Simulation summary

crystal	system	theory	remark	result
amorphous HfO2 with 6.7×10¹⁴ OH/cm²	reaction O-H* + MoCp2H2 → O-MoH(C5H5)2* + H2 (MoCp2H2 = bis(cyclopentadienyl)dihydridomolybdenum), lateral cell area 1.19 nm², under 10 Pa of gas	transition-state theory on ωB97M-V//r2SCAN+rVV10	r2SCAN+rVV10 missed its lab check on sticking probabilities; one patch of a glass that a learned potential made; with estimated vibrations	Arrhenius activation energy of the reaction from the adsorbed state at 250 °C 2.34 eV; log10 of the rate constant from the adsorbed state in s⁻¹ at 250 °C -9.0; log10(k_rev/s⁻¹) at 250 °C 2.7; log10 of the fraction of impinging molecules that react at 250 °C -12.8
TiN (100), bare	reaction MoO2Cl2 → MoO2Cl* + Cl* at a full inhibitor layer of 1,3-diisopropylimidazol-2-ylidene (bound by IiPr → C9H15N2* + ½ H2; 1.7 per nm²), lateral cell area 1.78 nm², under 10 Pa of gas	transition-state theory on rev-vdW-DF2//r2SCAN+rVV10	not checked against measurements; from a constrained structure, not a true saddle; its electronic state is in doubt; with estimated vibrations	Arrhenius activation energy of the reaction from the adsorbed state at 400 °C 0.77 eV; log10 of the rate constant from the adsorbed state in s⁻¹ at 400 °C 7.5; log10(k_rev/s⁻¹) at 400 °C 10.3; log10(forward TOF / s⁻¹) at 400 °C, without the back reaction 4.2